DFT results

an m-ZrO₂ (011) slab in vacuum (P21/c, 8 cation layers) (with 1 × (O replaced by NH) on each face per 38 Å² cell) was studied in HSE06 on r2SCAN+rVV10 geometries (remark: this method missed its lab check; sensitive to the arrangement of H; the k-mesh can miss a band edge), where its average bulk-referenced IP of the two surfaces equals 6.98 eV.
Within one-shot HSE06 on r2SCAN+rVV10 orbitals and geometries, an m-Hf₀.₅Zr₀.₅O₂ (111) slab in vacuum (P21/c, 5 cation layers) (Hf and Zr in alternate planes, with 2 H2O taken up on each face per 49 Å² cell) (remark: this method missed its lab check; sensitive to the arrangement of H; the k-mesh can miss a band edge) is found to have a bulk-based ionization potential (IP) of the surface with higher E_vac of 7.60 eV and a depth of the bulk valence band maximum below the lower of the two surface vacuum levels of 7.57 eV.
Within r2SCAN+rVV10, a free-standing (100) film of 6 cation layers cut from rutile (P42/mnm) TiO2 (2×2 cell, with 5 H2O taken up on each face per 54 Å² cell) (remark: the same calculation in HSE06 missed its lab check; some molecules are loosely bound and turn easily; sensitive to the arrangement of H; the k-mesh can miss a band edge) is found to have an average bulk-referenced IP of the two surfaces of 6.30 eV.
Within r2SCAN+rVV10, an m-HfO₂ (1̄11) slab in vacuum (P21/c, 5 cation layers) (with 1 HCl taken up on each face per 44 Å² cell) (remark: the same calculation in HSE06 missed its lab check; sensitive to the arrangement of H; the k-mesh can miss a band edge) is found to have an average bulk-referenced IP of the two surfaces of 7.39 eV.